First-principles data

Ti3O [P-31c]; r2SCAN; bulk modulus: 166 GPa
monoclinic NbP4O12 [C2/c]; r2SCAN; bulk modulus: 32 GPa
tetragonal intermetallic BaPt4In6 [I-42m]; r2SCAN; bulk modulus: 98 GPa
MnGa2Te3S [P1]; r2SCAN+rVV10; bulk modulus: 35 GPa
monoclinic palladium telluride (Pd5Te) [C2/m]; r2SCAN; bulk modulus: 146 GPa
tetragonal barium strontium hafnium oxide (BaSrHfO4) [I4mm]; r2SCAN; bulk modulus: 125 GPa
trigonal NaRbSeO3 [P-3m1]; r2SCAN; bulk modulus: 35 GPa
monoclinic silver monoxide [P21/c]; r2SCAN; bulk modulus: 76 GPa
β-lead(II) orthovanadate; r2SCAN; bulk modulus: 49 GPa
orthorhombic zirconium indium sulfide (Zr3InS) [Cmcm]; r2SCAN; bulk modulus: 119 GPa
C4H12CaO10 [P-1]; r2SCAN+rVV10; bulk modulus: 38 GPa
monoclinic scandium titanium silicide (Sc2Ti3Si4) [P21/c]; r2SCAN; bulk modulus: 129 GPa
cubic terbium osmium germanide (Tb3Os4Ge13) [Pm-3n]; r2SCAN; bulk modulus: 128 GPa
hexagonal lutetium iron antimonide (Lu6FeSb2) [P-62m]; r2SCAN; bulk modulus: 69 GPa
SrCa4InAl5 [P-6m2]; r2SCAN; bulk modulus: 42 GPa
triclinic zirconium nitride (Zr7N8) [P-1]; r2SCAN; bulk modulus: 234 GPa